Calculated properties

Task: estimate the r2SCAN+rVV10 result for a surface O atom (bonded to H and 2 Al, and to Hf of the adsorbate; donating 2 H bonds to O; level with the adsorbate-free surface's top heavy atom; one of 3 alike) beside intact adsorbed HfI4 on hydroxylated α-Al2O3(0001) surface with 15.3 bridging OH groups per nm² (at a coverage of 0.73/nm²).
Answer: d_O-H 0.99 Å, smallest bonded O–Al distance 1.92 Å, max. O-Al bond distance 2.02 Å, distance from surface O to the bonded Hf atom of the adsorbate 2.25 Å and minimum d(H···A) for hydrogen bonds donated to O 2.01 Å

Task: estimate the rev-vdW-DF2//r2SCAN+rVV10 result for the reaction RuO4 → RuO3* + O* at a full inhibitor layer of isopropanol (bound by iPrOH → C3H7O* + ½ H2; 5.0 per nm²) on bare TiN(100) surface (1.78 nm² supercell) (remark: not checked against measurements; from a constrained structure, not a true saddle; its electronic state is in doubt; other bonds change too).
Answer: ETS − E(separated reactants) -3.03 eV, activation energy Ea referenced to the adsorbed state 0.76 eV and transition-state destabilization by the inhibitor (positive if raised), inhibited minus uninhibited surface at their respective best sites 2.59 eV

Task: estimate the HSE06 (partly with r2SCAN force constants) + T-matrix and Boltzmann transport result for a Cr_Zn center in ZnInGaO4 (space group R3m) (ordered host, defect charge +2, spin moment 2 μB per defect, carrier scattering of phonons omitted, defect density 1E20/cm³, direction-averaged) (remark: the same calculation in r2SCAN missed its lab check on dopants that give free carriers; the defect's scattering is probably a little low; leaves out scattering by the defect's spin or reorientation; the real, disordered material conducts heat much less well).
Answer: lattice thermal conductivity κL at 200 K 34.3 W m⁻¹ K⁻¹, lattice thermal conductivity κL at 400 K 15.5 W m⁻¹ K⁻¹ and lattice thermal conductivity κL at 600 K 10.1 W m⁻¹ K⁻¹

Task: estimate the r²SCAN result for the 18 Zn atoms in amorphous InGaZnO_x (In/Ga/Zn molar ratio 1/2/1) (quenched sample no. 3, free of defects) (remark: not checked against measurements; a learned potential made the glass).
Answer: rms deviation of per-atom initial-state Zn 1s shifts from their mean 0.33 eV, lowest Zn 1s binding energy relative to the mean over Zn atoms (initial state) -0.43 eV and most positive initial-state Zn 1s chemical shift from the average binding energy of these zinc atoms 0.74 eV

Q: What does r2SCAN+rVV10 give for the reaction O-SiMe2(NMe2)* + O3 → O-SiMe2(NMeCH2-OOOH)* (oxidant's insertion; following O-H* + SiMe2(NMe2)2 → O-SiMe2(NMe2)* + HNMe2; the grafted Si is bonded to one O of the surface) on α-cristobalite SiO2(101) surface with a single-silanol density of 4.9 nm⁻² (1.63 nm² surface cell)?
A: The transition-state interatomic distance of the C–O bond made in the reaction is 3.60 Å, the transition-state interatomic distance of the H–O bond made in the reaction is 1.39 Å, the d(C–H) at the TS (bond cleaved) is 1.23 Å and the lower limit of the transition-state imaginary frequency is 235 cm^-1.

Q: What does HSE06 ΔSCF on r2SCAN+rVV10 geometries give for a surface Hf atom (bonded to 6 O, and to F of the adsorbate; 0.9 Å below the adsorbate-free surface's top heavy atom; one of 2 alike) beside intact adsorbed octafluorocyclobutane on clean monoclinic HfO2(-111) surface (at a coverage of 0.76/nm²) (remark: its lab check passed, but had no case like this; its calibration, in a metal, may not carry over; less sure for a transition metal in a compound)?
A: The Hf 4f7/2 core-electron binding energy (CEBE) from the adsorbate-free substrate's vacuum level on a scale anchored to one measured line is 21.52 eV.

Q: What does r2SCAN+rVV10//rev-vdW-DF2 give for SiH3OC(CF3)(CHC(CF3)(O))* → SiH2OC(CF3)(CHC(CF3)(O))* + H* on Ir(111) (remark: the same calculation in rev-vdW-DF2 missed its lab check; the path may rise further; it probably has a faster way to split; only an estimate, as no saddle converged)?
A: The Ea from the adsorbed reactant is 0.06 eV and the transition-state level on the energy profile, with the gas-phase reactant as zero is -0.28 eV.

Q: What does RPBE + harmonic transition-state theory on rescaled r2SCAN geometries and vibrations give for F_i diffusion in Ni2Si (space group Pnma) (fastest direction: [010], at 1 bar HF and 1 bar H2, dilute limit, compound formation neglected) (remark: not checked against measurements)?
A: The log10 P (permeability in atoms/m/s, T = 100 °C) is -39.2, the log10 P (permeability in atoms/m/s, T = 400 °C) is -14.0 and the log10 P (permeability in atoms/m/s, T = 800 °C) is -2.3.

Q: What does transition-state theory on HSE06-D3(BJ)//r2SCAN+rVV10 give for the reaction NH2* + MeSH → SMe* + NH3 (MeSH = methanethiol) on amorphous Si3N4 with 4.3 NH2 and 4.3 NH per nm² (1.16 nm² cell, gas at 10 Pa) (remark: not checked against measurements; its edge-sharing tetrahedra may be unusually reactive; one patch of a glass that a learned potential made; the slab has a lower form)?
A: The kB T² d ln k_des/dT for the gaseous product at 250 °C is 0.47 eV and the log10 of the rate coefficient for desorption of the gaseous product in s⁻¹ at 250 °C is 10.1.

Q: What does PBE0-D3(BJ) on r2SCAN+rVV10 geometries give for one CO molecule in amorphous silicon oxycarbide with 9% C and no H (modelled as Si42C10O64) (at one cell's bottleneck, in a ring of 7 Si and 7 O atoms, centred 2.31 Å from the nearest atom of the undisturbed glass, closest contact C to O 2.52 Å) (remark: not checked against measurements; the glass is a bond-switching model; for the intact gas, which may also react with the glass)?
A: The bottleneck energy of the easiest permeation path through the glass, relative to the permeant in vacuum is 0.70 eV and the diffusion barrier (highest point on the lowest-barrier path through the glass, relative to the lowest-energy site) is 1.06 eV.

Q: What does PBEsol on r2SCAN geometries give for slip by 1/2[1-10] on (111) in InAs (space group F-43m) (in the shuffle set, with 2×10²⁰ free electrons per cm³) (remark: not checked against measurements)?
A: The unstable stacking-fault energy, also relaxed sideways is 629 mJ/m².

Q: What does r2SCAN + SOC give for half-Heusler MgPdSb (r2SCAN-relaxed structure)?
A: The ballistic conductance per unit area across the (001) plane is 0.620 ×10¹⁵ S/m², the ballistic conductance per unit area across the (110) plane is 0.619 ×10¹⁵ S/m² and the ballistic conductance per unit area across the (111) plane is 0.656 ×10¹⁵ S/m².

Task: estimate the HSE06 ΔSCF on r2SCAN+rVV10 geometries result for a C atom (in C3H6O2; bonded to 3 H and C) of reacted EtCOOH (inserted into a surface Si-Si bond) on Si(100)-(2×1), with one Cl on each dimer atom (coverage 0.85 per nm²) (remark: other products may be lower).
Answer: C 1s core-electron binding energy (CEBE) from the adsorbate-free substrate's vacuum level on a scale anchored to one measured line 290.25 eV

Q: What does LAK on r2SCAN geometries give for a Zn atom (bonded to 4 O at 1.89 to 2.01 Å) in amorphous In-Ga-Zn oxide (In:Ga:Zn = 1:3:2) (defect-free, quenched sample 1) (remark: such values missed their lab check; a learned potential made the glass; the sign means little, as η is near 1)?
A: The C_Q(⁶⁷Zn) is 17.0 MHz.

Q: What does optB88-vdW//rev-vdW-DF2 give for the loss of one F atom from adsorbed PF3 to the Ru(0001) surface, leaving PF2* and F* (remark: not checked against measurements)?
A: The reaction energy with each species adsorbed separately is -0.01 eV.

Q: What does transition-state theory on r2SCAN+rVV10 give for the reaction Ru(tmm)(CO)3 → Ru(tmm)(CO)2* + CO* (Ru(tmm)(CO)3 = tricarbonyl(trimethylenemethane)ruthenium) at a full inhibitor layer of benzotriazole (bound by benzotriazole → C6H4N3* + ½ H2; 4.7 per nm²), less one molecule per cell, on bare (111) face of copper (1.48 nm² slab cell, gas phase at 10 Pa) (remark: not checked against measurements; the inhibitors move aside, over an unknown barrier; with estimated vibrations)?
A: The log₁₀ of the Arrhenius prefactor for the surface reaction starting from the adsorbed state, in s⁻¹, at 250 °C is 13.0 and the log10 of the first-order rate constant for reaction of the adsorbed species, in s⁻¹, at 250 °C is -3.4.